Calculated properties

1. Ca4 Cu1 Rh1 [C2/c]: DFT (r2SCAN) width of the hyperbolic region 0.00 eV, mean imaginary part of the interband dielectric function from 800 to 2500 nm 35